Within r2SCAN+U+rVV10, CsErMnCl6 (space group P312) is found to have an electron effective mass of 5.90 m_e.